First-principles data

r2SCAN meta-GGA gives hexagonal Er2CBi (space group #194) a mean atomic volume of 21.9 Å³ per atom.
r2SCAN+rVV10 gives monoclinic gallium aluminum nitride Ga3AlN4 (space group #6) a mean atomic volume of 11.1 Å³ per atom.
PBE0 predicts that monoclinic Ba15CaO4F24 (space group #8) has a mean atomic volume of 21.1 Å³ per atom.
r2SCANh gives Ca7PbPd8Te8O48 (space group P-3) a mean atomic volume of 13.0 Å³ per atom.
r2SCAN meta-GGA gives tetragonal magnesium mercury cadmium selenide MgHg2CdSe4 (space group #121) a mean atomic volume of 28.5 Å³ per atom.
r2SCAN+D4 predicts that La2ZnO4 (space group Pnma) has a mean atomic volume of 17.1 Å³ per atom.
r2SCAN meta-GGA predicts that tetragonal Sc3Pb intermetallic (space group #139) has a mean atomic volume of 23.7 Å³ per atom.
r2SCAN meta-GGA gives monoclinic Y6C3I2 (space group #12) a mean atomic volume of 23.8 Å³ per atom.